C4H4I2 [P-1] was studied in r2SCAN+rVV10, where its calculated density equals 3.13 g cm⁻³, its energy relative to competing phases equals 298 meV atom⁻¹ and its atomisation energy per atom equals 4.14 eV per atom.
Within r2SCAN, Hf$_2$GeB$_2$ [P6$_3$/mmc] is found to have a calculated density of 11.15 g cm⁻³, an energy relative to competing phases of 65 meV atom⁻¹, an atomisation energy per atom of 6.65 eV per atom and a DOS(E$_F$) of 0.19 per eV per atom.
LaNi5 [P6/mmm] was studied in LDA, where its calculated density equals 9.06 g cm⁻³, its energy relative to competing phases equals -25 meV atom⁻¹ and its DOS(E$_F$) equals 1.28 per eV per atom. As measured, it has a density of 8.3 g/cm³.
Within r2SCAN+U, FeVSi$_2$O$_6$ [P2$_1$/c] is found to have a calculated density of 3.91 g cm⁻³ and an energy relative to competing phases of 35 meV atom⁻¹.
Pb2Sc4N3 [P-3m1] was studied in r2SCAN, where its calculated density equals 7.00 g cm⁻³, its atomisation energy per atom equals 5.50 eV per atom and its DOS(E$_F$) equals 0.371 per eV per atom.
Within r2SCAN, MgCl2 [Pnnm] is found to have a calculated density of 2.43 g cm⁻³ and an atomisation energy per atom of 3.57 eV per atom. When MgCl2 (R-3m) is measured, the cohesive energy is 1032.4 kJ/mol (enthalpy of atomisation at 298 K). When MgCl2 (rhombohedral, R-3m) is measured, the density is 2.32 g/cm³.
Zn$_{12}$Sn$_5$Si$_7$N$_{24}$ [C2] was studied in r2SCAN, where its calculated density equals 5.75 g cm⁻³, its energy relative to competing phases equals 33 meV atom⁻¹ and its atomisation energy per atom equals 4.35 eV per atom.
Within r2SCAN, Sc7ZrN8 [Fm-3m] is found to have a calculated density of 4.70 g cm⁻³, an energy relative to competing phases of -3 meV atom⁻¹, an atomisation energy per atom of 6.69 eV per atom and a DOS(E$_F$) of 0.11 per eV per atom.
Within r2SCAN, LiHg$_2$AlO$_4$ [Pc] is found to have a calculated density of 7.48 g cm⁻³, an energy relative to competing phases of 93 meV atom⁻¹ and an atomisation energy per atom of 3.76 eV per atom.
Cs$_2$BaZn$_4$Ga$_4$Sb$_8$O$_{32}$ [P-4] was studied in PBEsol, where its calculated density equals 6.14 g cm⁻³ and its energy relative to competing phases equals 39 meV atom⁻¹.
Within r2SCAN+rVV10, UV$_2$O$_7$(SeO$_3$) [P-1] is found to have a calculated density of 4.65 g cm⁻³, an energy relative to competing phases of 51 meV atom⁻¹ and an atomisation energy per atom of 5.68 eV per atom.
Within r2SCAN+U, Mg$_{15}$Ni$_{16}$CrO$_{32}$ [I4/mmm] is found to have a calculated density of 5.25 g cm⁻³.
NaCa2Mn2(AsO4)3 [I41/acd] was studied in r2SCAN+U, where its calculated density equals 4.26 g cm⁻³ and its energy relative to competing phases equals -27 meV atom⁻¹. When NaCa2Mn2(AsO4)3 (manganberzeliite, Ia-3d) is measured, the density is 4.21 g/cm³.
Within r2SCAN+rVV10, Li$_2$SiS$_3$ [Cmc2$_1$] is found to have a calculated density of 1.98 g cm⁻³, an energy relative to competing phases of -14 meV atom⁻¹ and an atomisation energy per atom of 4.09 eV per atom. Experiment gives it a density of 1.97 g/cm³ (equilibrium orthorhombic, calculated from lattice parameters).
K$_2$NaBiO$_4$ [P2/c] was studied in r2SCAN+rVV10, where its calculated density equals 5.12 g cm⁻³, its energy relative to competing phases equals -5 meV atom⁻¹ and its atomisation energy per atom equals 3.63 eV per atom.
Within r2SCAN, AgBeGaO$_3$ [R3m] is found to have a calculated density of 6.36 g cm⁻³, an energy relative to competing phases of 47 meV atom⁻¹ and an atomisation energy per atom of 4.87 eV per atom.
Within r2SCAN+rVV10, Tl$_2$Zn$_5$Te$_6$ [P-4m2] is found to have a calculated density of 6.53 g cm⁻³, an energy relative to competing phases of 33 meV atom⁻¹ and an atomisation energy per atom of 2.62 eV per atom.
Within r2SCAN+rVV10, Cs$_3$SeS$_4$ [C2/m] is found to have a calculated density of 3.47 g cm⁻³, an energy relative to competing phases of 83 meV atom⁻¹ and an atomisation energy per atom of 3.05 eV per atom.
Within r2SCAN, Pb$_3$S$_2$F$_2$ [I2$_1$3] is found to have a calculated density of 6.42 g cm⁻³, an energy relative to competing phases of 162 meV atom⁻¹ and an atomisation energy per atom of 3.60 eV per atom.
Y$_2$Ni$_2$Si$_2$I [I4/mmm] was studied in r2SCAN+rVV10, where its calculated density equals 5.39 g cm⁻³, its energy relative to competing phases equals 206 meV atom⁻¹, its atomisation energy per atom equals 5.06 eV per atom and its DOS(E$_F$) equals 0.38 per eV per atom.
Ti$_3$Sn$_2$C$_2$ [R-3m] was studied in r2SCAN, where its calculated density equals 6.00 g cm⁻³, its energy relative to competing phases equals 140 meV atom⁻¹, its atomisation energy per atom equals 5.74 eV per atom and its DOS(E$_F$) equals 0.61 per eV per atom.
Within r2SCAN, La$_3$V$_2$O$_7$ [C2/m] is found to have a calculated density of 6.65 g cm⁻³, an energy relative to competing phases of 22 meV atom⁻¹ and an atomisation energy per atom of 6.70 eV per atom.
Within r2SCAN, ScNi$_{14}$Si [P4/mmm] is found to have a calculated density of 8.47 g cm⁻³, an energy relative to competing phases of 72 meV atom⁻¹, an atomisation energy per atom of 4.76 eV per atom and a DOS(E$_F$) of 1.17 per eV per atom.
Within r2SCAN+rVV10, LaTa$_3$W$_2$MoS$_{12}$ [P2$_1$/m] is found to have a calculated density of 6.34 g cm⁻³ and an atomisation energy per atom of 5.93 eV per atom.
Within LDA, Th$_2$Si$_3$S [Cmcm] is found to have a calculated density of 7.62 g cm⁻³, an energy relative to competing phases of 76 meV atom⁻¹ and a DOS(E$_F$) of 0.35 per eV per atom.
NiWO4 [P2/c] was studied in r2SCAN+U, where its calculated density equals 7.91 g cm⁻³.
InMo$_2$O$_4$ [P-1] was studied in r2SCAN, where its calculated density equals 5.93 g cm⁻³, its energy relative to competing phases equals 74 meV atom⁻¹ and its atomisation energy per atom equals 5.31 eV per atom.
Within r2SCAN+rVV10, ZnBe$_3$Se$_3$S [Pmn2$_1$] is found to have a calculated density of 4.27 g cm⁻³, an energy relative to competing phases of 32 meV atom⁻¹ and an atomisation energy per atom of 4.02 eV per atom.
In$_2$(TeO$_3$)$_3$ [P6$_3$/m] was studied in PBEsol, where its calculated density equals 3.89 g cm⁻³ and its energy relative to competing phases equals 78 meV atom⁻¹.
Within r2SCAN+rVV10, TaNF$_2$ [P-6m2] is found to have a calculated density of 5.69 g cm⁻³, an energy relative to competing phases of 164 meV atom⁻¹ and an atomisation energy per atom of 6.18 eV per atom.
Within r2SCAN+D4, Cu$_2$HfI$_6$ [C2/m] is found to have a calculated density of 5.56 g cm⁻³.
Within r2SCAN+rVV10, Gd2IrTe [P21/m] is found to have a calculated density of 10.15 g cm⁻³, an atomisation energy per atom of 5.87 eV per atom and a DOS(E$_F$) of 0.25 per eV per atom.